Simulation summary

Bi$_3$Sb$_3$Se$_4$Te$_5$, $\mathrm{Se_{Te}}^{0}$ defect (site 5 of 5) in a sheet, 30-atom supercell by DFT (PBE) (remark: doubtful) → electron affinity χ 4.53 eV
rhombohedral InBP$_2$(11$\bar{2}$0) surface in R3m, 7.3 Å thick film by DFT (PBEsol) → surface energy 0.24 J/m²
hexagonal Al$_9$Fe$_2$Ba in P6/mmm by LAK → DOS within ~0.4 eV of E$_F$ 0.569 states/eV per atom
4H-silver(0001) surface in P6$_3$/mmc, 4.7 Å thick film by DFT (PBEsol) → work function Φ 4.53 eV [lab value: Ag (phase not stated): work function 4.26 eV (relatively uncertain, photoemission)]
rhombohedral ordered Sn$_{0.25}$Ge$_{0.75}$I$_2$ in R$\bar{3}$m, two-dimensional crystal, 3-layer stack by rVV10 → calculated minimum direct energy gap 1.863 eV
orthorhombic NiGe in Pnma, (100) surface, 13.5 Å film by DFT (LDA) → DOS within ~0.2 eV of E$_F$ 0.484 states/eV per atom
InAl3Sb2As2 in C2, S substituting for Sb, 1 in 8 by DFT (PBE) (remark: doubtful) → total spin moment per cell 0.322 Bohr magnetons, maximum local spin moment 0.021 Bohr magnetons
ZrSSe, neutral S vacancy in a sheet, 36-atom cell, from the pure elements by DFT (r2SCAN) → formation energy 3.34 eV